bare RuAl(110) surface, surface Ru atom (bonded to H, 6 Al and 4 Ru, and to 2 C of the adsorbate; 0.2 Å above the adsorbate-free surface's top heavy atom; one of 2 alike) beside reacted GaEt3 (split into C2H5Ga (on Al and Ru) and 2 × C2H5 (on Ru)), coverage 1.00 × 10¹⁴ cm⁻² / r2SCAN+rVV10 (remark: other products may be lower) / r(Ru-H): 1.83 Å / minimum Ru–Al bond length: 2.57 Å / length of the longest ruthenium–aluminum bond: 2.74 Å / shortest Ru-Ru bond distance: 2.87 Å / longest Ru–Ru bond length: 3.15 Å / shortest surface–adsorbate Ru–C distance: 2.20 Å
Ru(0001), with a quarter layer of O in hcp hollows (2×2), surface Ru atom (bonded to H and 9 Ru, and to C of the adsorbate; 1.2 Å below the adsorbate-free surface's top heavy atom) beside intact adsorbed RuCp2, coverage 0.99 per nm² / r2SCAN+rVV10 / r(Ru-H): 1.95 Å / shortest Ru-Ru bond distance: 2.58 Å / longest Ru–Ru bond length: 2.72 Å / distance from surface Ru to the bonded C atom of the adsorbate: 2.37 Å